Calculated properties

| Crystal | Symmetry | Functional | Result |
|---|---|---|---|
| rhombohedral Sn2NaCsBr6 | R3, #146 | r2SCAN+rVV10 shifted to the HSE06 gap | zero-frequency electronic refractive index 2.10; high-frequency dielectric constant 4.41; 589 nm refractive index 2.31; optical anisotropy Δn in the long-wavelength limit 0.023; double refraction for 589 nm light 0.041; threshold energy for direct absorption of 1 per micrometer 2.43 eV |
| hexagonal Zn3AcN3 | P6_3/m, #176 | r2SCAN | atomic volume 15.3 Å^3/atom |